Formula  Symmetry  Case  Functional  Remark  Result
SnPbGe3Si3  Pm  ε_biax = -2% in the (001) plane  r²SCAN  -  lattice parameter a 5.756 angstrom; lattice parameter b 4.038 angstrom; c-axis length 8.342 angstrom; density 5.378 g/cm³; average nearest-neighbor distance 2.454 angstrom; minimum distance from Pb to its nearest neighbors 2.639 angstrom
Pb2Sn2Se2STe  Cm  (001) in-plane biaxial strain of +3%, no out-of-plane cell relaxation  GGA-PBEsol  without LO-TO splitting  highest optical phonon frequency at Γ 167 cm⁻¹
La4C4SO3  Cm  -  r²SCAN  -  mean atomic volume 19.2 Å^3/atom
Ca4SbTe2Cl  I4/mmm  -  PET-MAD-S 1.6 (machine-learned potential)  -  E_form -1.85 eV atom⁻¹
PbSnSSe  R-3m  ε_biax = -3% in the (0001) plane  HSE  -  calculated E_gap 0.00 eV
ScTaO4  I-4m2  -  OFR2  -  E_form -3.27 eV atom⁻¹
Ca2MgTe3  P-3m1  -  GGA-PBEsol  -  E_form -1.36 eV atom⁻¹
BaN2  I4/mmm  -  r²SCAN  -  second-order elastic constant C13 15.02 GPa; second-order elastic constant C33 242.8 GPa; second-order elastic constant C44 14.23 GPa; ν (Hill average) 0.312